Computed values

crystal & symmetry & theory & remark & result \\
\hline
CaCrP₂O₇ & P2₁/c, monoclinic & r2SCAN+U & - & effective mass of holes at 5° to the c-axis 19 m0 \\
WCo₈ & I4/mmm, tetragonal & r2SCAN meta-GGA & - & abs(m_spin) on W (SOC) 0.35 μB; net spin magnetisation including spin-orbit coupling 12.41 μB per formula unit \\
Sc8RhIn3 & P63mc & r2SCAN meta-GGA & - & atomic volume 22.4 A^3/atom \\
La2Ni3RhP4 & P-4m2 & r2SCAN meta-GGA & - & density of states at the Fermi level 0.33 per eV per atom \\
Ac₂FeNpO₈ & P1̄, triclinic & r2SCAN+U shifted to the HSE06 gap & - & long-wavelength index of refraction 2.21; electronic part of the relative permittivity (ε_el) 4.88; n at 589 nm 2.35; optical birefringence (λ → ∞) 0.251; Δn(589 nm) 0.271; optical absorption edge at 1 μm⁻¹ (direct transitions only) 2.32 eV \\
Y₆Zn₅Ga & Cmmm, orthorhombic & r2SCAN meta-GGA & - & atomic volume 22.7 A^3/atom \\
AgGaMo₂O₈ & P3̄m1, trigonal & r2SCAN meta-GGA & - & Mo–O nearest-neighbor distance 1.71 Å; Ga–O nearest-neighbor distance 1.95 Å; Ag–O nearest-neighbor distance 2.54 Å \\
GeTe & R-3m & r2SCAN+rVV10 & - & plasma energy ħω_p 0.90 eV; root-mean-square Fermi velocity 3.85 ×10⁵ m/s; product of electrical resistivity ρ and carrier mean free path λ 248 ×10⁻¹⁶ Ω m²; lowest plasma frequency ω_p 0.72 eV; ħω_p (max) 0.97 eV; product of resistivity and electron mean free path along the most favourable axis 223 ×10⁻¹⁶ Ω m² \\
CaYMn₂O₆ & Pmn2₁, orthorhombic & r2SCAN+U & - & shear modulus 77.8 GPa; elastic modulus 205 GPa; Poisson ratio (ν) 0.32; theoretical density 5.15 g/cc; K 187 GPa; universal anisotropy index A^U 0.41 \\
Y₂RhIr & P4/mmm, tetragonal & r2SCAN meta-GGA & - & Y–Ir nearest-neighbor distance 2.95 Å; Y–Rh nearest-neighbor distance 2.96 Å \\
Sc₂PdZn & Fm3̄m, cubic & r2SCAN meta-GGA & - & unscreened plasma energy of the conduction electrons 5.09 eV; lowest plasmon energy ħω_pl 13.04 eV; −ε′/ε″ (633 nm) 0.48; α_s (opaque sample) 41 %; T_vis of a 10 nm film 57 %; mean ε2 over 800–2500 nm (interband only, no Drude term) 16 \\
LuRu₃O₉ & P2₁/m, monoclinic & r2SCAN meta-GGA & - & maximum spin moment within an atomic sphere 1.18 μB; E(best non-AM order) − E(best AM order) -6.8 meV per magnetic atom \\
GaSbO₃ & R3̄, rhombohedral & r2SCAN+rVV10 & - & electron DOS effective mass 4.4 m0; conduction band effective density of states N_c at room temperature 2.3e+20 cm^-3; energy offset of the second conduction band from the first 0.81 eV; m_h* 0.99 m0; hole DOS mass m_dh 0.93 m0; N_V (300 K) 2.2e+19 cm^-3 \\
Bi₅Al₃Br₁₂ & R3̄c, rhombohedral & r2SCAN+rVV10 shifted to the HSE06 gap & - & long-wavelength index of refraction 2.40; electronic part of the relative permittivity (ε_el) 5.77; n at 589 nm 2.84; optical birefringence (λ → ∞) 0.253; Δn(589 nm) 0.473; optical absorption edge at 1 μm⁻¹ (direct transitions only) 2.24 eV \\
Cs₂RbAl₃F₁₂ & R3̄m, rhombohedral & HSE06 hybrid DFT & - & calculated lowest direct bandgap 9.34 eV; calculated band-gap energy (incl. SOC) 9.29 eV \\
C₆H₄N₂O₂S₃ & P2₁/c, monoclinic & r2SCAN+rVV10 shifted to the HSE06 gap & - & principal refractive index at 589 nm (axis nearly normal to the ab plane) 1.83; real part of the refractive index for E ∥ b at 589 nm 1.88; refractive index for 589 nm light polarised at an angle of 10° to the a-axis 2.08 \\
AgNb₁₄O₃₆ & Immm, orthorhombic & HSE06 hybrid DFT & - & calculated E_gap 0.49 eV \\
CsPbYBr₆ & P312, trigonal & r2SCAN+rVV10 & - & energy above the ground-state hull 47 meV per atom; atomization energy per atom 3.65 eV atom⁻¹; theoretical density 4.05 g/cc; formation energy with SOC -1.717 eV atom⁻¹ \\
La₂Pd₄Al₅ & Fmmm, orthorhombic & r2SCAN meta-GGA & - & 3p orbital population per Al atom (occupied states) 2.2; normalized first moment of the occupied Al 3p projected density of states about E_F -3.02 eV \\
YMg3Ni2 & C2/m & r2SCAN meta-GGA & - & average QTAIM atomic volume of Y 18.9 Å³; average QTAIM atomic volume of Mg 14.5 Å³; average QTAIM atomic volume of Ni 29.0 Å³ \\
Tl₃Pm₂ErTe₆ & C2/m, monoclinic & r2SCAN+rVV10 shifted to the HSE06 gap & 4f levels left out & calculated absorption edge offset above E_g 1.28 eV; optical absorption edge at 10 μm⁻¹ (direct transitions only) 2.73 eV; 589 nm absorption coefficient due to k-conserving transitions 0.16 per μm; ideal solar cell efficiency for a 0.5 μm thick absorber with direct absorption only 6.2 % \\
LaIr₃AuB & P6/mmm, hexagonal & r2SCAN meta-GGA & - & electronic density of states N(E_F) with SO coupling 0.73 per eV per atom \\
NaAgF₄ & I4/mcm, tetragonal & r2SCAN meta-GGA & - & ab-plane hole mass 2.8 m0; m_h* along c 6.3 m0 \\
RbK₃Ru₂O₈ & P3̄m1, trigonal & r2SCAN shifted to the HSE06 gap & - & long-wavelength index of refraction 1.82; electronic part of the relative permittivity (ε_el) 3.33; n at 589 nm 1.90; optical birefringence (λ → ∞) 0.054; Δn(589 nm) 0.053; optical absorption edge at 1 μm⁻¹ (direct transitions only) 2.67 eV \\
Ag₆SeSCl₂ & P1, triclinic & r2SCAN shifted to the HSE06 gap & - & calculated absorption edge offset above E_g 0.59 eV; optical absorption edge at 10 μm⁻¹ (direct transitions only) 3.00 eV; 589 nm absorption coefficient due to k-conserving transitions 0.00 per μm; ideal solar cell efficiency for a 0.5 μm thick absorber with direct absorption only 12.7 % \\
K₂NaPuF₈ & I4/mmm, tetragonal & HSE06 hybrid DFT & - & calculated E_gap 3.67 eV \\
Sr5Ir6O18 & Im-3 & r2SCAN meta-GGA & - & Sr 4d projected DOS at the Fermi level (states/eV per Sr atom) 0.053; Ir 5d projected DOS at the Fermi level (states/eV per Ir atom) 1.26; O 2p projected DOS at the Fermi level (states/eV per O atom) 0.29 \\
TlBa₅I₅ & C2/m, monoclinic & r2SCAN+rVV10 & - & Tl 6s projected DOS at the Fermi level (states/eV per Tl atom) 0.002; Tl 6p projected DOS at the Fermi level (states/eV per Tl atom) 0.76; Ba 5d projected DOS at the Fermi level (states/eV per Ba atom) 0.25; I 5p projected DOS at the Fermi level (states/eV per I atom) 0.013 \\
Mg₂NbRh₄In & P4/mmm, tetragonal & r2SCAN meta-GGA & - & E_f -0.63 eV atom⁻¹ \\
CrGe₂F₆ & C2/c, monoclinic & r2SCAN+U+rVV10 & - & average Bader charge of Cr 1.58 e; average Bader charge of Ge 1.51 e; average Bader charge of F -0.77 e \\
ScHfSnC & P6₃mc, hexagonal & r2SCAN meta-GGA & - & plasma energy ħω_p 3.81 eV; root-mean-square Fermi velocity 6.30 ×10⁵ m/s; product of electrical resistivity ρ and carrier mean free path λ 22.2 ×10⁻¹⁶ Ω m²; lowest plasma frequency ω_p 1.19 eV; ħω_p (max) 4.59 eV; product of resistivity and electron mean free path along the most favourable axis 15.4 ×10⁻¹⁶ Ω m² \\
CoPtSbO6 & P-31c & r2SCAN+U & - & average QTAIM atomic volume of Co 9.2 Å³; average QTAIM atomic volume of Pt 12.0 Å³; average QTAIM atomic volume of Sb 9.1 Å³; average QTAIM atomic volume of O 11.7 Å³ \\